DFT results

Compound	Space group	Theory	Thermal pressure at 300 K (a) [MPa/K]	Thermal pressure at 300 K (b) [MPa/K]	Thermal pressure at 300 K (c) [MPa/K]
marcasite-type RuSb2	Pnnm	r2SCAN meta-GGA	2.9	2.8	2.4
chalcopyrite zinc tin arsenide	-	r2SCAN+rVV10	1.3	1.3	1.2
ordered inverse spinel magnesium orthotitanate	-	r2SCAN meta-GGA	3.5	3.5	3.6
α-tungsten disilicide	-	r2SCAN meta-GGA	4.0	4.0	5.2
MgCdGe2P4	#82	r2SCAN meta-GGA	1.2	1.2	0.96
LaMg2Pd	#63	r2SCAN meta-GGA	2.3	2.5	2.4
1T-hafnium ditelluride	#164	r2SCAN+rVV10	1.4	1.4	0.80
Ti2Si	#140	r2SCAN meta-GGA	3.0	3.0	4.1
ScRu2	#194	r2SCAN meta-GGA	5.8	5.8	3.3
stannite Cu2CdSiTe4	-	r2SCAN+rVV10	1.5	1.5	1.4
BaCu2O2	I41/amd	r2SCAN meta-GGA	2.3	2.3	1.0
rhombohedral Ca3SiO5	R3m	r2SCAN meta-GGA	2.9	2.9	2.7
niobium gallium carbide MAX phase	-	r2SCAN meta-GGA	3.8	3.8	3.9
4H-elemental silver	-	r2SCAN meta-GGA	6.1	6.1	6.1
SrCuO2	Cmcm	r2SCAN meta-GGA	2.9	3.2	3.5
gadolinium orthogallate (GdGaO3)	#62	r2SCAN meta-GGA	4.0	5.0	5.1